We ran PBEsol on Mn2Hf2CSi2 (I4/mmm) and found that its lowest optical phonon at the zone centre (negative if imaginary) is 99.26 cm⁻¹.
When La6IrO12 (R-3) (+1% biaxial strain in the (0001) plane) is calculated with SevenNet-l3i5+D3(BJ) (machine-learned potential), the energy relative to the unstrained cell is 1.951 meV/atom and the mean in-plane stress, positive in tension is 1.934 GPa.
When 4H-tin(IV) sulfide (P63mc, No. 186) (uniaxially strained by -2% along [11-20]) is calculated with rev-vdW-DF2, the onset of strong absorption (10 per μm) is 2.129 eV, the reflectance at 589 nm is 32.63 %, the refractive index at 589 nm is 3.605, the extinction coefficient at 589 nm is 0.443, the refractive index at 193 nm is 2.036 and the extinction coefficient at 193 nm is 2.825. When unstrained SnS2 (P-3m1) is measured, the refractive index is 2.85 (at 589 nm, middle principal value).
When Cu5PtNi2 (I4/mmm, No. 139) is calculated with SevenNet-l3i5 (machine-learned potential), the lowest optical phonon at the zone centre (negative if imaginary) is 98.48 cm⁻¹.